DFT results

- m-hafnia, Nb-O pair (Nb_Hf–O_i), charge -2, spin 1/2, about C1 symmetry, nucleus: Nb with 8 O at 2.03 to 2.37 Å, part of the defect and with the most spin: hybrid DFT (HSE06) (remark: transition-metal guests' couplings missed their lab check; the orbital term is left out, and may be large) dipolar ⁹³Nb hyperfine coupling T (A∥ = A_iso + 2T) 99.3 MHz
- regular Si-Si bond with added H and Cl near the interface of SiO2 on Si0.75Ge0.25(001) strained to Si, 1.6 Å into the Si0.75Ge0.25 from interface 1: HISS (remark: one site in one model; not checked against measurements) ΔEb (positive if bound) vs. free H and Cl atoms, charge 0 in both initial and final states 3.74 eV, binding energy (positive if bound) relative to a free H atom and a free Cl atom (Fermi level at the VBM of Si0.75Ge0.25) 3.74 eV, binding energy (positive if bound) relative to a free H atom and a free Cl atom (Fermi level at mid-gap of Si0.75Ge0.25) 3.74 eV, binding energy (positive if bound) relative to a free H atom and a free Cl atom (Fermi level at the CBM of Si0.75Ge0.25) 3.74 eV